With r2SCAN+rVV10, we obtain for the reaction O-SnBr3* + NH3 → O-SnBr2(NH2)* + HBr (co-reactant's ligand exchange; following O-H* + SnBr4 → O-SnBr3* + HBr; the grafted Sn is bonded to one O of the surface) on α-cristobalite SiO2(101) with 4.9 single silanols per nm² (1.63 nm² cell) a post-reaction HOMO level of the slab relative to E_vac (any gaseous by-product removed) of -7.65 eV, a vacuum-aligned lowest empty level of the slab after reaction and purge of any gaseous product of -3.37 eV and a net change over the step in the simulation cell's out-of-plane dipole (positive outwards, initial surface to final surface, any gas-phase product removed) of 0.15 e Å.